Compound, Space group, Case, Method, Remark, Result
WVO4, I41md, "(110) surface, 9.4 Å film", PBEsol, -, surface energy 1.17 J/m²
NdSb2O4I, P4/mmm, -, SOGGA11, -, net magnetic moment 0.37 μB per atom
TiW2Mn, F-43m, "substitutional iron impurity at the manganese site, substituted fraction x = 1/8", BEEF-vdW, doubtful: it includes the strain energy of another functional's geometry, substitution energy 0.16 eV
ordered Zr0.8Ti0.2N(1 1 0), I4/m, 10.0 Å slab, r2SCAN+SOC, -, work function 2.24 eV
Zr2Rh2Ag, P4/mbm, -, PBEsol, -, elastic constant C44 59.54 GPa; Poisson's ratio (Hill average) 0.349; longitudinal speed of sound in a polycrystal 4.971 km/s; transverse speed of sound in a polycrystal 2.392 km/s; elastic Debye temperature 307.3 K
AuAg, Imma, "(001) surface, 14.2 Å film", MS-B86bl, -, density of states within about 0.2 eV of the Fermi level 0.293 states/eV per atom
LaPt4Ga6, P-6m2, -, OFR2, -, volume 17.0 Å³ per atom
Pb3CdTeSe3, P4mm, -, WC, -, calculated band gap 0.00 eV
PbCl2-type SnCl2, -, "substitutional aluminum impurity at the tin site, substituted fraction x = 1/8", PBEsol, doubtful: it includes the strain energy of another functional's geometry, substitution energy 0.12 eV
La6Pt4NiAuIn6, P-62m, -, PET-OMat-S (machine-learned potential), -, elastic constant C44 39.50 GPa; highest zone-centre vibration of the computed cell 174.0 cm⁻¹; energy of mixing from La3Pt2NiIn3 and La3Pt2AuIn3 in the P-62m structure -0.577 meV/atom; Poisson's ratio (Hill average) 0.317; longitudinal speed of sound in a polycrystal 3.540 km/s; transverse speed of sound in a polycrystal 1.833 km/s
MnRh6Ga, Pmmm, -, PBEsol, -, density of states within about 0.4 eV of the Fermi level 1.034 states/eV per atom; largest spin moment on one atom 2.644 μB
V3Cr(1 1 0), P4/mmm, 6.2 Å slab, SG4, -, density of states within about 0.2 eV of the Fermi level 1.543 states/eV per atom